First-principles data

According to r2SCAN ΔSCF on r2SCAN+rVV10 geometries, a surface Al atom (bonded to 3 O and H; 0.3 Å above the adsorbate-free surface's top heavy atom) beside intact adsorbed BH3 on bare α-Al2O3(0001) (coverage 0.73 per nm²) (remark: its lab check passed, but had no case like this) has an aluminum 2p3/2 core-electron binding energy shift (ΔCEBE) from the same level in the substrate of 0.27 eV, an initial-state component of the Al 2p3/2 binding energy shift with respect to the substrate line of -0.08 eV and a final-state component of the Al 2p3/2 CLS (referenced to the substrate line) of 0.35 eV.

According to HSE06 ΔSCF on r2SCAN+rVV10 geometries, an Al atom (bonded to 3 C, and to O of the surface) of intact adsorbed AlEt3 on amorphous HfO2 with 6.7 F per nm² (coverage 0.84 per nm²) (remark: not checked against measurements; one small patch, and a learned potential made the glass; the surface is metastable, as it has a lower form) has an Al 2p3/2 binding energy shift with respect to Al bound to 3 C in gas-phase triethylaluminum of -0.82 eV.

According to HSE06 ΔSCF on r2SCAN+rVV10 geometries, an Al atom (bonded to 3 Cl, and to O of the surface) of intact adsorbed AlCl3 on α-cristobalite-phase SiO2(101) with 4.9 surface Si-H species per nm² (adsorption density 0.61 nm⁻²) (remark: not checked against measurements) has a ΔEB(Al 2p3/2) relative to Al bound to 3 Cl in AlCl3(g) of -2.01 eV.